Compound  Symmetry  Case  Theory  Remark  Result
one B dopant at a first-layer Ru lattice site of the Ru(10-10) slab  -  -  r²SCAN+rVV10 on rescaled rev-vdW-DF2 geometries  the same calculation in rev-vdW-DF2 missed its lab check on pure metals  ΔE for host + BH3(g) → host with B in place of one Ru + 3/2 H2(g) + Ru(s) -1.31 eV; E_segr from a like site at 4.6 Å depth to this site (negative if exothermic) -2.36 eV
trisilylamine adsorbed on Si(111), with one H on each top Si atom  -  not dissociated, surface concentration 0.87E14 cm-2  HSE06-D3//r²SCAN+rVV10  not checked against measurements  binding energy to the surface (negative if bound) -0.54 eV
the gas-phase dissociative ionization e⁻ + GaMe2(GeH3) → GaMe2 + GeH3⁺ + 2 e⁻  -  -  r²SCAN-D4//ωB97X-D3(BJ)  not checked against measurements  thermochemical reaction threshold ΔE(0 K) 10.92 eV
2H-MoS2  -  Rh_Mo center, μi = μi(pure element) for every species  rev-vdW-DF2 with HSE06 band edges  not checked against measurements  defect formation energy E^f for a mid-gap Fermi level 3.98 eV; most stable charge state with the Fermi level at midgap -1 e
bare Si(001)-2×1 surface  -  reaction Ge2H6(g) → Ge2H5* + H* (dissociative adsorption) at neighbouring atoms of two dimers in one row (bare Ge and bare Ge), surface supercell of 2.36 nm²  HSE06-D3(BJ)//r²SCAN+rVV10  r2SCAN+rVV10 missed its lab check on barriers  energy barrier measured from the adsorbed state 0.40 eV; ETS − E(separated reactants) -0.40 eV; backward reaction barrier 1.56 eV
gaseous Nb(NMe2)2⁻  -  triplet, anion of: bis(dimethylamido)niobium  r²SCAN-D4//ωB97X-D3(BJ)  the singlet is spin-contaminated, so the true gap is probably about twice this  ΔE_elec(singlet − triplet) 0.13 eV
B_Si in NbSi2(10-12) (Si termination, depth 0.4 Å)  -  relaxed B position: off-site  RPBE on rescaled rev-vdW-DF2 geometries  the same calculation in rev-vdW-DF2 missed its lab check on pure metals  ΔE for host + BH3(g) → host with B in place of one Si + 3/2 H2(g) + Si(s) -0.06 eV; E_segr from a like site at 4.1 Å depth to this site (negative if exothermic) -0.91 eV
TiO2 in the anatase structure with Ti-site substitution of 3 Si per 8 f.u.  -  one SQS realization, zero-stress geometry, s.g. P2  r²SCAN+rVV10  not checked against measurements  min. lattice const. 3.668 Å; intermediate unit-cell dimension 3.668 Å; largest lattice constant 9.101 Å; cell volume per formula unit 30.62 Å3; largest atomic shift from an ideal position 0.18 Å
TaCl5 adsorbed on the clean Mo(110) surface  -  not dissociated, surface concentration 0.89E14 cm-2  vdW-DF2  at best metastable, as a reacted form is lower in r2SCAN+rVV10  shortest interfacial Ta-Mo bond, adsorbate Ta to substrate Mo 2.79 Å
O-site N in amorphous In-Ga mixed oxide ([In]:[Ga] = 3:1)  -  parent site O, CN = 4: Ga (1.91 Å), In (2.20, 2.21, 2.33 Å)  HISS  a learned potential made the glass; not checked against measurements, and a related check on crystals missed; a single hole may be bound too weakly; one site in one model  (+/0) donor level below the conduction band 0.20 eV; (0/-) acceptor level below the conduction band 1.68 eV; (+/0) donor level above the valence band 3.02 eV; (0/-) acceptor level above the valence band 1.53 eV
reaction Al(C2H5)* → Al* + C2H5* on Al-terminated Al3Ti(110)  -  -  r²SCAN+rVV10//rev-vdW-DF2  this method puts whole depositions too far uphill  surface reaction energy ΔE, each adsorbate in its own cell 0.59 eV
180° domain wall on the (10-10) plane in wurtzite Al0.167Sc0.417Ga0.417N  -  inversion domain boundary of zigzag IDB* type, one randomly generated alloy arrangement with 216 sites  HSE06 on r²SCAN+rVV10 geometries  not checked against measurements  domain wall energy density 174 mJ/m²; average domain wall migration barrier per unit area for a one-step advance of a flat wall 276 mJ/m²
anatase TiO2 with 1 Zn for Ti and 2 interstitial H in 8 formula units  -  lowest arrangement found, stress-free, space group P1, the ideal anatase cell's axes a ≤ b  LDA  the same calculation in r2SCAN+rVV10 missed its lab check  soft-mode frequency (E ∥ a) 126 cm-1; soft-mode wavenumber along b 128 cm-1; soft TO mode frequency for E ∥ c 295 cm-1; Δε_soft/ε_ion along a 0.16; fractional soft-mode contribution to ε_ion along b 0.15; soft-mode fraction of the ionic dielectric tensor component ε_ion,cc 0.28
amorphous Si3N4 film surface with NH2 and NH site densities of 4.3 and 4.3 nm⁻², respectively  -  reaction Ru(tmm)(CO)3 → Ru(tmm)(CO)2* + CO (Ru(tmm)(CO)3 = tricarbonyl(trimethylenemethane)ruthenium) at a full inhibitor layer of hexafluoroacetylacetone (enol) (bound by Hhfac + NH2* → C5HO2F6* + NH3; 1.7 per nm²), supercell area of 1.16 nm²  r²SCAN+rVV10  not checked against measurements; an unconfirmed saddle; its edge-sharing tetrahedra may be unusually reactive; one patch of a glass that a learned potential made; the slab has a lower form  energy of the transition state with respect to the separated reactants 1.94 eV; reaction barrier from the adsorbed state 2.50 eV; increase in TS energy caused by the inhibitor, relative to the uninhibited surface, each at its best site 1.03 eV
monoclinic HfO2  P21/c  H_i-C_O associate, O site type: 3 × Hf at mean 2.08 Å, spin polarization 0 μB at q = +1 and 1 μB at q = 0  DD-r²SCAN  it has rearranged away from the named sites; a lower electronic state was found; one charge is never the lowest (negative U); from an extrapolated curve; such values missed their lab check  ΔE_rel at q = 0, initial geometry q = +1 3.68 eV
e + Li(OAc) → Li+ + OAc- + e (ion-pair production, gas phase)  -  -  PBE0-D3(BJ)//ωB97X-D3(BJ)  not checked against measurements  thermochemical reaction threshold ΔE(0 K) 7.44 eV